Computed values

DFT-r2SCAN gives the (010) surface plane of monoclinic ordered In₀.₅Al₀.₅Se (Cc, monoclinic) (film thickness 13.0 Å) an electron affinity of 3.69 eV.
DFT-r2SCAN gives a Ge-for-Ga substitution in a sheet of GaSF (1/12 substitution) an electron affinity of 5.73 eV.
DFT-PBEsol predicts that the (001) surface plane of monoclinic NaAlSe₂ (C2/m, monoclinic) (film thickness 5.6 Å) has an electron affinity of 3.88 eV.
DFT-PBEsol predicts that the (112̄0) surface plane of rhombohedral RbNdS₂ (R3̄m, rhombohedral) (film thickness 4.1 Å) has an electron affinity of 3.62 eV.
DFT-PBEsol gives the (010) surface plane of monoclinic Mg₂ZnTe₃ (Cc, monoclinic) (film thickness 20.1 Å) an electron affinity of 3.59 eV.
DFT-r2SCAN gives the (100) surface plane of tetragonal ordered CdS₀.₂Se₀.₈ (I4̄, tetragonal) (film thickness 9.5 Å) an electron affinity of 4.61 eV.
DFT-HSE06 gives the (100) surface plane of monoclinic PtGaS (P2₁, monoclinic) (film thickness 11.0 Å) an electron affinity of 4.87 eV.
DFT-r2SCAN gives the (001) surface plane of monoclinic CsI₄ (P2₁/c, monoclinic) (film thickness 5.1 Å) an electron affinity of 3.79 eV.
DFT-r2SCAN predicts that the (100) surface plane of monoclinic LaBS₃ (P2₁/m, monoclinic) (film thickness 5.0 Å) has an electron affinity of 3.56 eV.
r2SCAN+D3(BJ) predicts that a sheet of monoclinic Bi₂Sb₄SeTe₈ (Cm, monoclinic) (number of layers: 1) (remark: doubtful) has an electron affinity of 4.21 eV.
OFR2 gives a sheet of MgWO4 (C2/c) (2 layers) an electron affinity of 4.05 eV.
DFT-r2SCAN predicts that the (100) surface plane of tetragonal AgCu₂PSe₄ (I4̄2m, tetragonal) (film thickness 5.7 Å) has an electron affinity of 3.73 eV.
DFT-PBEsol gives the (010) surface plane of monoclinic ordered Sc₀.₂In₀.₈N (Cm, monoclinic) (film thickness 3.5 Å) an electron affinity of 3.64 eV.
DFT-r2SCAN gives the (001) surface plane of cubic CaZrF₆ (Fm3̄m, cubic) (film thickness 12.8 Å) an electron affinity of 2.57 eV.
DFT-r2SCAN predicts that the (100) surface plane of tetragonal RbCl₂ (I4/mmm, tetragonal) (film thickness 4.5 Å) has an electron affinity of 3.98 eV.
BEEF-vdW gives the (11-20) surface of BaMoF6 (R-3m) (3.7 Å film) an electron affinity of 5.00 eV.